Calculated properties

When the (010) surface of In2GaAlSe6 [C2/c] (8.2 Å film) is calculated with DFT-PBEsol, the electron affinity χ is 5.1 eV.

When orthorhombic Mo₂Nb₂Zr [Cmcm] is calculated with BEEF-vdW, the near-Fermi-level density of states (DOS, window half-width ≈ 0.2 eV) is 1.155 states/eV per atom.

We ran DFT-PBEsol on a Ta substitutional on Ti (TaTi) in monoclinic Al₇Ti [C2/m] (1/9 substitution) and found that its lattice parameter a is 4.982 Å, its b-axis length is 2.875 Å, its cell length c is 18.26 Å, its mean dopant–neighbour distance over the 12 closest atoms is 2.834 Å and its relative change in mean atomic volume is 0.141 %.

We ran DFT-r2SCAN on a (110) slab of MnP-type iridium monosilicide [Pnma] (film thickness 5.6 Å) and found that its γ_surf is 2.3 J/m^2.

We ran DFT-PBEsol on a (110) slab of tetragonal RhTa₄ [I4/m] (film thickness 5.0 Å) and found that its γ_surf is 3.5 J/m^2.

We ran DFT-HSE06 on tetragonal Cu₃PdPt₂ [P4/mmm] and found that its near-Fermi-level density of states (DOS, window half-width ≈ 0.4 eV) is 0.468 states/eV per atom.

We ran DFT-r2SCAN on a Sb substitutional on Cr (SbCr) in tetragonal Al₃Cr [I4/mmm] (1/8 substitution) and found that its substitution energy E_sub is 3.0 eV.

When Hg6ZnCdTe8 [P1] is calculated with DFT-r2SCAN, the density is 7.204 g/cm3, the average nearest-neighbor distance is 2.784 Å, the lattice parameter a is 7.983 Å, the b-axis length is 7.985 Å, the cell length c is 9.211 Å and the mean nearest-neighbour (NN) distance of zinc for a coordination number of 4 is 2.681 Å.